{"formula": "OH-terminated m-HfO2(-111) (terminal OH: 2.3 nm⁻², bridging OH: 2.3 nm⁻²)", "case": "surface Hf atom (bonded to 6 O, and to C of the adsorbate; 1.5 Å below the adsorbate-free surface's top heavy atom) beside intact adsorbed InMe3, coverage 0.76 per nm²", "xc": "HSE06 ΔSCF on r2SCAN+rVV10 geometries", "remark": "its lab check passed, but had no case like this; its calibration, in a metal, may not carry over; less sure for a transition metal in a compound", "Hf 4f7/2 binding energy (referenced to the vacuum level of the adsorbate-free surface, calibrated to one measured line) [eV]": 21.27}